DFT results

Formula & Symmetry & expt. & Method & Remark & Bulk modulus K [GPa] \\
\hline
rhombohedral Sc₄Ir₂Pt & No. 166 & - & PET-MAD-S 1.6 (machine-learned potential) & - & 122 \\
orthorhombic MnGa₃ & No. 69 & - & PBEsol & doubtful: two programs disagree under PBEsol & 108 \\
MoNi5 & Cmmm & - & PBEsol & - & 244 \\
Hg2Zn5S6Se & Cm & - & PBEsol & - & 70 \\
tetragonal Zr₄NbGa₃ & No. 140 & - & PBEsol & - & 129 \\
BaAu4As2 & C2/m & - & MACE-MPA-0 (machine-learned potential) & - & 42 \\
tetragonal BaGeP₂ & No. 122 & - & PBEsol & - & 51 \\
monoclinic In₂V₂O₇ & No. 12 & - & PET-OMat-S (machine-learned potential) & - & 119 \\
orthorhombic Ti₃Pt₂NiGe₃ & No. 44 & - & MACE-MPA-0 (machine-learned potential) & - & 153 \\
Mg3Y3PtSi2 & P-62m & - & PBEsol & - & 82 \\
tetragonal MgScHf & No. 129 & - & PBEsol & - & 63 \\
CdPbTa2O7 & Imma & - & MACE-MPA-0+D3(BJ) (machine-learned potential) & - & 169 \\
chalcopyrite copper gallium diselenide & - & bulk modulus = 71 GPa (chalcopyrite) & r2SCAN & - & 70 \\
tetragonal Zr₂AgAl₂ & No. 127 & - & PBEsol & - & 115 \\
monoclinic Hg₇Se₂Te₅ & No. 8 & - & PBEsol & - & 44 \\
hexagonal La₃FeGa₃Ge₂ & No. 189 & - & PBEsol & - & 78 \\